## Si(001)-(2×1) with no spectator adsorbates around the reaction site, reaction Ga(CH3)2* → GaCH3* + CH3* (decomposition of an adsorbed fragment; the group's CH3 moves to a surface Si atom that is three or more bonds from its site, and its Ga atom bonds to a surface Si atom that is two bonds from its site) at the two atoms of one dimer (Si-Ga(CH3)2 and Si-CH3), 2.36 nm² cell
r2SCAN+rVV10 results
remark: a state with two lone dangling bonds may have a lower, spin-polarized form
length of the new C-Si bond in the product: 1.88 Å
length of the new Ga-Si bond in the product: 2.47 Å

## otherwise H-covered 4H-SiC(000-1) with bilayer steps, reaction C2H2(g) → C2H2* (addition to dangling bonds; one C atom bonds to the bare site) at a bare Si atom at a step's edge, a neighbouring Si bears H, 2.62 nm² cell
r2SCAN+rVV10 results
length of the new C-Si bond in the product: 1.91 Å